Compound & System & Functional & Remark & Result \\
\hline
CCCC* dissociation into CCC* and C* on the Al/Ru-terminated RuAl(110) surface & - & r2SCAN+rVV10//rev-vdW-DF2 & the same calculation in rev-vdW-DF2 missed its lab check; the slab's lower magnetic state isn't used & E$_{TS}$ − E$_{IS}$, with the adsorbed reactant as initial state 1.29 eV \\
elementary step HCO* → CO* + H* on the Al/Cu-terminated η2-CuAl(001) surface, with cell axes ordered b < c < a & - & optB88-vdW//rev-vdW-DF2 & the same calculation in rev-vdW-DF2 missed its lab check & E$_{TS}$ − E$_{IS}$, with the adsorbed reactant as initial state 0.87 eV \\
CH$_{3}$OH* → CH$_{3}$O* + H* on Ru(0001) at a MeCp precoverage of 1.9 nm⁻² & 1.59 nm² surface supercell & RPBE//rev-vdW-DF2 & - & E$_{TS}$ − E$_{IS}$, with the adsorbed reactant as initial state 0.67 eV; reverse E$_{a}$ relative to isolated adsorbed products 1.16 eV \\
reaction cyclo[CH(SiCl$_{3}$)CHCHCHCH]* → (Cp)* + SiCl$_{3}$* on Si-terminated Mo$_{5}$Si$_{3}$(110) & - & r2SCAN+rVV10//rev-vdW-DF2 & the same calculation in rev-vdW-DF2 missed its lab check & E$_{TS}$ − E$_{IS}$, with the adsorbed reactant as initial state 2.16 eV; transition-state energy referenced to the vapor-phase reactant 0.33 eV \\
reaction Si3H8* → SiH3SiH2* + SiH3* on Si-terminated PtSi(011) (axes b < a < c) precovered with 3.8 CH3 per nm² & 1.58 nm² surface supercell & RPBE//rev-vdW-DF2 & the reactant is unbound in this method, so this means little & E$_{TS}$ − E$_{IS}$, with the adsorbed reactant as initial state 0.93 eV \\
reaction Cu(hfac)(cod)* → Cu(cyclo[CH$_{2}$CH$_{2}$CHCHCH$_{2}$CHCHCH])(hfac)* + H* on Al-terminated θ-CuAl$_{2}$(001) precovered with 3.8 C$_{2}$H$_{5}$ per nm² & 1.83 nm² cell, cod: 1,5-cyclooctadiene, hfac: hexafluoroacetylacetonate & rev-vdW-DF2 & this method missed its lab check on clean surfaces' barriers; the layer rearranges into a higher form than its reference, and a lower one may exist; an adsorbed state may be short-lived; it may split as it lands; the surface itself rearranges & E$_{TS}$ − E$_{IS}$, with the adsorbed reactant as initial state 1.43 eV \\
reaction Ni(EtCp)2* → Ni(EtCp)* + (EtCp)* on Ni/Si-terminated NiSi(111) precovered with 5.2 Cl per nm² & 1.54 nm² surface supercell & rev-vdW-DF2 & this method missed its lab check on clean surfaces' barriers; the layer rearranges into a higher form than its reference, and a lower one may exist; the search may have missed a lower arrangement of the layer; a lower path may have been missed; DFT didn't follow the whole path; the saddle is mainly another motion than the bond's breaking & E$_{TS}$ − E$_{IS}$, with the adsorbed reactant as initial state 1.18 eV \\
the reaction CHCHCHCHCHCH* → CHCHCHCCHCH* + H* on Rh(100) & - & RPBE//rev-vdW-DF2 & - & E$_{TS}$ − E$_{IS}$, with the adsorbed reactant as initial state 0.62 eV \\
step SiBr$_{2}$N(CH$_{3}$)$_{2}$* → N(CH$_{3}$)$_{2}$* + SiBr$_{2}$* on the tetragonal polymorph of MoSi$_{2}$, (110) facet, Mo/Si-terminated & - & optB88-vdW//rev-vdW-DF2 & the same calculation in rev-vdW-DF2 missed its lab check & E$_{TS}$ − E$_{IS}$, with the adsorbed reactant as initial state 0.93 eV \\
Ir(CH$_{2}$CHCH$_{2}$)$_{3}$* dissociation to Ir(CH$_{2}$CHCH$_{2}$)$_{2}$(CH$_{2}$CHCH)* + H* on CH$_{2}$CHCH$_{2}$/Ir(111) with 1.9 CH$_{2}$CHCH$_{2}$ species/nm² & 1.61 nm² surface supercell & optB88-vdW//rev-vdW-DF2 & the same calculation in rev-vdW-DF2 missed its lab check on clean surfaces' barriers & E$_{TS}$ − E$_{IS}$, with the adsorbed reactant as initial state 0.78 eV \\
Mo((CH$_{3}$)$_{3}$CN)2(N(CH$_{3}$)$_{2}$)2* → Mo((CH$_{3}$)$_{3}$CN)2(CH$_{3}$NCH$_{2}$)(N(CH$_{3}$)$_{2}$)* + H* step on Mo(110) with a preadsorbed CO layer of 9.1 nm⁻² & 1.75 nm² surface supercell & optB88-vdW//rev-vdW-DF2 & the same calculation in rev-vdW-DF2 missed its lab check on clean surfaces' barriers & E$_{TS}$ − E$_{IS}$, with the adsorbed reactant as initial state 0.40 eV \\
SiH$_{2}$N(CH$_{3}$)$_{2}$–H bond-breaking step SiH$_{3}$N(CH$_{3}$)$_{2}$* → SiH$_{2}$N(CH$_{3}$)$_{2}$* + H* on Si-terminated Mo$_{3}$Si(110) with 3.7 PF$_{3}$ nm⁻² preadsorbed & 1.35 nm² surface supercell & RPBE//rev-vdW-DF2 & the layer rearranges into a higher form than its reference, and a lower one may exist; the reactant is unbound in this method, so this means little & E$_{TS}$ − E$_{IS}$, with the adsorbed reactant as initial state 0.12 eV \\